First-principles data

Calculations on Ag2In2TeSe3 in C2 with r²SCAN+rVV10 yield a Bader volume averaged over Ag sites of 24.3 Å3, a Bader volume averaged over In sites of 22.1 Å3, a Bader volume averaged over Te sites of 40.5 Å3 and a Bader volume averaged over Se sites of 32.9 Å3. Calculations on KIn2TiBr6 (potassium indium titanium bromide) in P-1 with r²SCAN+U+rVV10 yield a minimum titanium–bromine bond distance d_min of 2.55 Å, a minimum indium–bromine bond distance d_min of 3.12 Å and a minimum potassium–bromine bond distance d_min of 3.19 Å. Calculations on the Ba-Ag-Au-In compound BaAgAu4In2 in R-3m with r²SCAN yield an E_form of -0.40 eV/atom. Calculations on Li5CrO4 (lithium chromium oxide) in P2/m with r²SCAN+U yield a formation energy relative to the convex hull of 46 meV per atom and a crystal density of 3.09 g/cc.